Formula  Symmetry  Case  Functional  Remark  Formation energy from the elements [eV per atom]
ScTaCo<sub>2</sub>Bi<sub>2</sub>  Pmn2<sub>1</sub>  -  r²SCAN+rVV10  -  -0.3
PdCuBr6  C2/m  -  r²SCAN+D3(BJ)  -  -0.5
TaMo<sub>4</sub>S<sub>10</sub>  Cm  two-dimensional (2D) nanosheet, 1-layer  HSE06+D3(BJ)  doubtful: it includes the strain energy of another functional's geometry  -1.0
Pd<sub>2</sub>Te<sub>2</sub>SeS  P2<sub>1</sub>  -  BEEF-vdW  doubtful: it includes the strain energy of another functional's geometry  -0.1
BaCaCdPAs  Cmc2<sub>1</sub>  -  HSE06  doubtful: it includes the strain energy of another functional's geometry  -1.1
Zr<sub>2</sub>Pd<sub>2</sub>AlSb  I-42d  -  PBEsol  -  -0.8
monoclinic LaInZnTe2Se  Pm, monoclinic  -  PBEsol  -  -0.8
Pb<sub>6</sub>Sn<sub>4</sub>S<sub>6</sub>Te<sub>3</sub>Se  Cm  -  r2SCAN  doubtful: it includes the strain energy of another functional's geometry  -0.5
Sc5Co  C2/m  -  vdW-DF2  doubtful: it includes the strain energy of another functional's geometry  -0.1
K<sub>2</sub>TaNbO<sub>6</sub>  Fm-3m  -  SevenNet-l3i5 (machine-learned potential)  -  -2.6
CrClBr<sub>2</sub>  C2/m  -  LDA  doubtful: it includes the strain energy of another functional's geometry  -1.1
Rb<sub>2</sub>InBiBr<sub>5</sub>Cl  P1  -  HSE06  -  -1.3
HfZr<sub>2</sub>Ti<sub>4</sub>N<sub>7</sub>  R3m  -  PET-MAD-S 1.6 (machine-learned potential)  -  -1.9
MgPtAgGa  F-43m  -  BLYP  doubtful: it includes the strain energy of another functional's geometry  -0.4
Hf<sub>4</sub>V<sub>4</sub>Si<sub>3</sub>Ge  Amm2  -  SOGGA  doubtful: it includes the strain energy of another functional's geometry  -0.8
Pt<sub>5</sub>In  C2/m  -  PET-MAD-S 1.6 (machine-learned potential)  -  -0.3
Zn<sub>5</sub>Cd<sub>3</sub>Te<sub>8</sub>  P1  -  SOGGA  doubtful: it includes the strain energy of another functional's geometry  -0.2
V<sub>3</sub>AsN  Cmcm  -  PET-OMAD-S (machine-learned potential)  -  -0.9
LuInI6  C2  sheet, 1 layer  LDA  doubtful: it includes the strain energy of another functional's geometry  -1.2
orthorhombic nickel germanide  Pnma  -  optB86b-vdW  doubtful: it includes the strain energy of another functional's geometry  -0.3
Hf<sub>6</sub>TiMnPd<sub>4</sub>  I4mm  -  r2SCAN  not the ground state; doubtful  -0.5
Co<sub>6</sub>Fe<sub>3</sub>Al<sub>2</sub>In  Immm  -  vdW-DF-cx  doubtful: it includes the strain energy of another functional's geometry  -0.2
In<sub>4</sub>S<sub>3</sub>Se<sub>3</sub>  Pm  two-dimensional (2D) nanosheet, 1-layer  PBEsol+D3  doubtful: it includes the strain energy of another functional's geometry  -0.5
TiSn<sub>2</sub>Pt<sub>2</sub>Se<sub>10</sub>  C2/m  -  rVV10  -  -0.5